Q: What does GGA-PBEsol give for AlTi<sub>2</sub>C in P6<sub>3</sub>/mmc (MAX phase, tensile loading along [0001] under uniaxial-stress conditions) (remark: the same calculation in r2SCAN missed its lab check)?
A: The ideal tensile strength (first peak of the true stress) is 26.7 GPa.

Q: What does optB88-vdW//rev-vdW-DF2 give for the reaction Sc(N(CH3)2)3* + H* → Sc(N(CH3)2)2* + HN(CH3)2* on Al/Sc-terminated Al3Sc(111) precovered with 10.3 H per nm² (periodic surface cell of 2.03 square nanometres) (remark: the same calculation in rev-vdW-DF2 missed its lab check on clean surfaces' barriers; the surface itself rearranges; the barrier may be too low, as DFT didn't follow the whole path; DFT didn't follow the whole path)?
A: The activation barrier from the separately adsorbed reactants is 0.98 eV.

Task: estimate the HSE result for the lithium-titanium pair (LiMg–TiMg) in MgO (charge-state-specific ground-state geometry) (remark: not checked against measurements).
Answer: transition level above valence band (0/-1) 5.40 eV, pressure coefficient of the transition level's height above the valence band (0/-1) 20 meV/GPa and pressure coefficient of the transition level's depth below the conduction band (0/-1) 44 meV/GPa

Q: What does PBEsol on HSE06 geometries give for Ti on Al's site next to Y on Al's site in wurtzite AlN in P63mc (charge 0, spin 1/2, about Cs symmetry, nucleus: Ti with 4 N at 1.96 to 2.05 Å, part of the defect and with the most spin)?
A: The net spin on the atom (in its Voronoi cell) is 0.710 electrons.

Q: What does r2SCAN+rVV10//rev-vdW-DF2 give for the reaction Mo(PhEt)2* → Mo(cyclo[C(CHCH3)CHCHCHCHCH])(PhEt)* + H* on Mo(321) precovered with 0.6 PhEt per nm² (1.67 nm² cell, PhEt: ethylbenzene) (remark: the same calculation in rev-vdW-DF2 missed its lab check on clean surfaces' barriers; an adsorbate's ring lies on the surface, and has nearly left its metal)?
A: The activation barrier from the adsorbed reactant is 0.54 eV.

Q: What does r2SCAN+rVV10 on r2SCAN geometries give for the recoil ejection of F from the surface of α-phase Al<sub>2</sub>O<sub>3</sub>(0001), bare before modification, O replaced by 2 F, 2.9 per nm² (F atom 0.32 Å below the topmost atom, with 2 F-Al bonds to the surface, recoil along the outward surface normal, 1.37 nm² cell, 0 K) (remark: not checked against measurements)?
A: The frozen-atom removal energy (to take neutral F far away with every atom frozen) is 7.74 eV.

Task: estimate the RPBE//rev-vdW-DF2 result for RuCl4 adsorbed on Ru(0001) already carrying 4.9 C2H5 adsorbates per square nanometre (cell cross-section 1.02 nm^2) (remark: the same calculation in rev-vdW-DF2 missed its lab check on clean surfaces; the layer rearranges into a higher form than its reference, and a lower one may exist; the layer has a lower arrangement that the search missed; the search may have missed a lower arrangement of the layer).
Answer: adsorption energy (negative if bound) -1.24 eV

Task: estimate the optB88-vdW//rev-vdW-DF2 result for the reaction Ru(chd)(CO)3* → Ru(chd)(CO)2* + CO* on Al-terminated RuAl(100) precovered with 1.2 chd per nm² (1.61 nm² cell, chd: 1,3-cyclohexadiene) (remark: the same calculation in rev-vdW-DF2 missed its lab check on clean surfaces' barriers; the saddle has no imaginary mode on a rigid slab; any barrier to entering the layer is left out; DFT didn't follow the whole path).
Answer: energy of the transition state relative to the gas-phase reactant -0.61 eV

Q: What does r²SCAN give for an Ga atom dissolved interstitially in amorphous TiN (inserted into the largest voids, then relaxed, average over sites) (remark: this method missed its lab check; a learned potential made the glass; a lower path may be missing; other atoms move most in some hops; the glass settled further at some sites; single hops understate the barrier to diffusion)?
A: The barrier of the easiest single hop is 1.64 eV.

Task: estimate the GGA-PBEsol result for the band of the wag of SiH2 bonded to C and Ge (mixed with the rock of CH3 bonded to Si; Si-C stretch of CH3 bonded to Si; one mode per cell) at the reacting site after the step SiH3CH3(g) → SiH2CH3* + H* (at two bonded surface atoms (bare Ge and bare Ge)) on otherwise H-covered Si(110) (1.3 nm² cell) (remark: not checked against measurements; the product may have lower forms).
Answer: infrared intensity (per cell, field normal to the surface) 11 km/mol

Q: What does r2SCAN with HSE06 band edges give for gold incorporated on the tellurium sublattice in α-TeO$_{2}$ (remark: a further charge may be stable)?
A: The highest stable charge is 1 e.

Task: estimate the transition-state theory on r2SCAN+rVV10 result for Y/Ag(111) (single adatom) (remark: this method missed its lab check on barriers; only a scale, as the barrier is under 3 kT).
Answer: rate per path of hopping in the easiest direction (25 °C) 7.2e+11 s⁻¹, rate per path of hopping in the easiest direction (100 °C) 8.4e+11 s⁻¹, rate per path of hopping in the easiest direction (250 °C) 1e+12 s⁻¹ and rate per path of hopping in the easiest direction (400 °C) 1.1e+12 s⁻¹

Task: estimate the r2SCAN on r2SCAN+rVV10 geometries result for a surface Si atom (bonded to 3 C, and to O of the adsorbate; 0.1 Å below the adsorbate-free surface's top heavy atom) beside intact adsorbed acetylacetone (enol) on bare 4H-SiC(11-20) (coverage 0.93 per nm²) (remark: at best metastable, as a reacted form is lower).
Answer: Bader charge of Si (ground state) 2.89 e and Bader charge of Si (with the core hole, counting its charge) 2.23 e

Task: estimate the DD-PBE0 on HSE06 geometries result for the niobium-fluorine pair (Nb<sub>Hf</sub>–F<sub>i</sub>) in monoclinic HfO<sub>2</sub> (charge -2, spin 1, about C1 symmetry, nucleus: Nb with 7 O at 2.07 to 2.33 Å, part of the defect and with the most spin) (remark: transition-metal guests' couplings missed their lab check; the orbital term is left out, and may be large).
Answer: axial ⁹³Nb hyperfine coupling b (A∥ = a + 2b) 18.8 MHz

Q: What does r2SCAN+rVV10 give for the reaction Si-H + H2S → Si-SH + H2 of one molecule with one Si-H bond in hydrogenated amorphous silicon (a-Si:H) containing 10% hydrogen (H<sub>12</sub>Si<sub>108</sub> supercell) (at one 1.5 Å bond picked for a low transition state, with the attacked Si bonded to 1 H and 3 Si, and the leaving H to 1 Si, with the molecule beside it, before it reacts) (remark: a learned potential made the glass; other bonds change too)?
A: The distance from the attacked Si to the leaving H is 1.49 Å, the distance from the attacked Si to the molecule's S is 3.97 Å, the distance from the molecule's S to the transferred H is 1.36 Å and the distance from the leaving H to the transferred H is 2.29 Å.

Q: What does HSE give for the carbon-magnesium pair (CN–MgB) in BN in F-43m (charge -1, spin 1/2, about C3v symmetry, nucleus: N with 4 B at 1.54 to 1.58 Å, 2.33 Å from the atom with the most spin, mean of 3 alike)?
A: The isotropic ¹⁴N hyperfine coupling a is 16.2 MHz, the axial ¹⁴N hyperfine coupling b (A∥ = a + 2b) is 3.09 MHz, the quadrupole coupling eQVzz/h of ¹⁴N is -0.22 MHz, the field-gradient asymmetry η is 0.58, the net spin on the atom (in its Voronoi cell) is 0.052 electrons and the net s spin on the atom (in its PAW sphere) is 0.006 electrons.

Task: estimate the DD-PBE0 on HSE06 geometries result for the boron-silicon pair (BSi–SiHf) in HfSiO<sub>4</sub> in I4<sub>1</sub>/amd (charge -2, spin 1/2, about Cs symmetry, nucleus: Hf with 8 O at 2.10 to 2.32 Å, 3.34 Å from the atom with the most spin, mean of 2 alike).
Answer: net spin on the atom (in its Voronoi cell) 0.002 electrons

Q: What does r2SCAN-D4//ωB97X-D3(BJ) give for the gas-phase ligand exchange AlHF2 + AlH3 → AlH2F + AlH2F (remark: not checked against measurements)?
A: The reaction enthalpy at 298 K is -2.5 kJ/mol.

Task: estimate the optB88-vdW//rev-vdW-DF2 result for the reaction ZrCpCl3(g) + 7 Al(C2H5)3(g) → ZrAl3(s) + Al(C2H5)2Cp(g) + 3 AlCl(g) + 19 C2H4(g) + 19/2 H2(g) (remark: this method missed its lab check, putting depositions too far uphill).
Answer: electronic reaction energy 21.51 eV, reaction free energy with each gas at 1 bar (200 °C) 3.59 eV, reaction free energy with each gas at 1 bar (300 °C) 0.44 eV and reaction free energy with each gas at 1 bar (400 °C) -2.69 eV

Q: What does r2SCAN+rVV10 give for the etch step (*O)SiCl3 + HF(g) → *OH + SiCl3F(g) (HF breaking the last Si-O back bond; once the site has reacted with 2 HCl) on (101) face of low cristobalite (SiO<sub>2</sub>) bearing 4.9 Cl atoms per nm² (lateral cell size: 1.63 nm²) (remark: not checked against measurements)?
A: The adsorption energy before reaction (negative if bound) is -0.37 eV, the reaction energy (from the separated reactants to the separated products) is -0.07 eV, the reaction energy (from the separated reactants to the separated products, at the best site found) is -0.14 eV, the reaction energy (from the separated reactants to the adsorbed products, before desorption) is -0.44 eV and the desorption energy of the gaseous product is 0.37 eV.

Task: estimate the ωB97M-V//r2SCAN+rVV10 result for the reaction PH3(g) + Cl* → PH2* + HCl(g) (exchange with a surface group; the molecule's H atom bonds to the surface group's Cl atom, and the rest of the molecule stays on the surface) at a surface Al atom on otherwise adsorbate-free AlSb(110) surface (H adsorbed on a neighbouring Sb atom, 1.61 nm² slab cell) (remark: not checked against measurements; no saddle was found).
Answer: activation barrier (from the adsorbed state) 2.28 eV

Q: What does CCSD(T)//ωB97X-D3(BJ) give for gaseous AlCl2(StBu) (name: (tert-butanethiolato)dichloroaluminium) (remark: not checked against measurements)?
A: The vertical ionization energy is 9.54 eV, the adiabatic ionization energy is 9.02 eV, the adiabatic electron affinity is 1.05 eV and the anion vertical detachment energy is 2.21 eV.

Task: estimate the HSE result for O-deficient site (V_O) with added N close to the a-Al<sub>2</sub>O<sub>3</sub>/a-InGaZnO<sub>4</sub> interface (z = 0.7 Å into amorphous InGaZnO<sub>4</sub>, with z = 0 at interface 2) (remark: one site in one model; a lower structure may be missing; the passivant doesn't stay bonded at the defect; includes a wider rearrangement of the stack; an unsure charge correction; its depth differs with its charge; not checked against measurements).
Answer: passivation reaction energy (negative if exothermic) exchanging atoms with N2 molecules (Fermi level at mid-gap of amorphous InGaZnO4) 0.97 eV and passivation reaction energy (negative if exothermic) from NH3, releasing 3/2 H2 (Fermi level at mid-gap of amorphous InGaZnO4) 2.08 eV

Q: What does rev-vdW-DF2 give for the transfer of one chlorine atom from SiH<sub>3</sub>Cl* to the surface, leaving SiH<sub>3</sub>*, on NiSi(111) (Ni/Si-terminated, 1.7 preadsorbed CH<sub>2</sub>CHCH<sub>2</sub>/nm²) (periodic surface cell of 1.16 square nanometres) (remark: this method missed its lab check on clean surfaces' barriers; the clean surface was searched harder than the layer; it binds differently on the clean surface)?
A: The energy of the transition state less that on the clean surface, both relative to the gas is -0.46 eV.

Task: estimate the r2SCAN+rVV10 result for a freestanding (111) film of cubic-phase CeO<sub>2</sub> (fluorite, space group Fm-3m) with a thickness of 6 cation layers (unpassivated slab, 1×2 in-plane supercell, 1 Hf in place of Ce per 102 Å², dopants in the second cation plane) (remark: not checked against measurements; the k-mesh can miss a band edge).
Answer: ionisation energy (face near the dopants) 6.57 eV, ionisation energy (far face) 6.57 eV, electron affinity (face near the dopants) 4.49 eV, electron affinity (far face) 4.48 eV and computed band gap (counting any surface states) 2.08 eV

Task: estimate the LAK on r2SCAN geometries result for a Ga atom (bonded to 4 O at 1.83 to 1.90 Å) in Ga<sub>2</sub>O<sub>3</sub> with an amorphous structure (pristine structure from quench run 6) (remark: such values missed their lab check; a learned potential made the glass).
Answer: quadrupole coupling C_Q of ⁷¹Ga 16.0 MHz

Q: What does rev-vdW-DF2 give for Al(CH<sub>3</sub>)<sub>3</sub>* on I-precovered Al-terminated γ-TiAl(110) (6.6 I per nm²) (periodic surface cell of 1.37 square nanometres) (remark: the surface itself rearranges; may include a further rebuilding of the surface)?
A: The net Bader charge on the adsorbate is -0.05 e, the work function change on adsorption is 0.23 eV and the highest harmonic wavenumber of the adsorbate is 3005 cm-1.

Task: estimate the HSE06-D3(BJ) on r2SCAN+rVV10 geometries result for a bilayer of SnSSe (S-Sn-Se from the bottom) on SnSSe (Se-Sn-S from the bottom) in AcB BaC stacking (anion positions in capital letters, lowest atomic plane first) (remark: not checked against measurements; sensitive to the layer spacing, which this method didn't relax).
Answer: energy relative to AcB CbA stacking 107.60 meV per unit cell

Task: estimate the RPBE on rescaled r2SCAN geometries result for a free-standing 0.78 nm diameter [001] nanowire of TiSi2 in Cmcm (12 atoms per repeat, as Ti4Si8, 300 K, current along the wire) (remark: not checked against measurements).
Answer: ballistic conductance 3.09 G₀, ballistic conductance per cross-sectional area 0.491 ×10¹⁵ S/m², ratio to the bulk's ballistic conductance per area 1.34, ratio to the bulk's conductivity (at the same constant relaxation time) 0.869 and share of the ballistic conductance in the majority spin channel 70 %

Q: What does CCSD(T)//ωB97X-D3(BJ) give for the gas-phase ion-pair formation e⁻ + SnCl4(OH2) → SnCl3(OH2)⁺ + Cl⁻ + e⁻ (remark: not checked against measurements)?
A: The thermochemical threshold energy at 0 K is 7.27 eV.

Task: estimate the TASK result for carbon on the oxygen site with added hydrogen near the interface of a-HfO<sub>2</sub> on a-InGaZnO<sub>4</sub> (z = 6.7 Å into amorphous InGaZnO<sub>4</sub>, with z = 0 at interface 1) (remark: one site in one model; a metastable level in HSE06; the same calculation in HSE06 missed its lab check).
Answer: transition level above valence band of amorphous InGaZnO4 (0/-1) 1.21 eV

Task: estimate the harmonic transition-state theory on r2SCAN+rVV10//rev-vdW-DF2 result for the reaction N2H4* + Br* → NH2NH* + HBr* on Mo/N-terminated β-Mo2N(001) (remark: the same calculation in rev-vdW-DF2 missed its lab check on barriers; no saddle, and the path may rise further).
Answer: log10 of the backward rate constant in s⁻¹ (300 °C, per site at unit coverages) 11.8